Simulation summary

## BiLa₄Se₃ (space group I4/mmm)
r2SCAN+rVV10 results
width of hyperbolic range: 0.00 eV
mean interband ε2 from 800 to 2500 nm: 3.0

## GaZn₂Ag₃ (space group Cmcm)
DFT-r2SCAN results
width of hyperbolic range: 0.00 eV
mean interband ε2 from 800 to 2500 nm: 68

## MgPd3 (space group P63/mmc)
DFT-r2SCAN results
width of hyperbolic range: 0.00 eV
mean interband ε2 from 800 to 2500 nm: 34

## AlPt₇Si₂ (space group I4/mmm)
DFT-r2SCAN results
width of hyperbolic range: 0.00 eV
mean interband ε2 from 800 to 2500 nm: 42

## Ni₂MgSi (space group Pnma)
DFT-r2SCAN results
width of hyperbolic range: 0.00 eV
mean interband ε2 from 800 to 2500 nm: 41

## Ta2VMo6 (space group C2/m)
DFT-r2SCAN results
width of hyperbolic range: 0.00 eV
mean interband ε2 from 800 to 2500 nm: 48

## Ga₄ZnAu (space group P222)
DFT-r2SCAN results
width of hyperbolic range: 0.00 eV
mean interband ε2 from 800 to 2500 nm: 112

## Pt₂RhMg₆ (space group P3̄m1)
DFT-r2SCAN results
width of hyperbolic range: 0.00 eV
mean interband ε2 from 800 to 2500 nm: 39

## CaCoNi (space group Imma)
DFT-r2SCAN results
width of hyperbolic range: 0.00 eV
mean interband ε2 from 800 to 2500 nm: 36

## PdMg₆ (space group Cmcm)
DFT-r2SCAN results
width of hyperbolic range: 0.00 eV
mean interband ε2 from 800 to 2500 nm: 55

## AgCu₂La₃ (space group P3̄m1)
DFT-r2SCAN results
width of hyperbolic range: 0.00 eV
mean interband ε2 from 800 to 2500 nm: 22

## Co₂AsTe (space group P6̄m2)
DFT-r2SCAN results
width of hyperbolic range: 0.00 eV
mean interband ε2 from 800 to 2500 nm: 43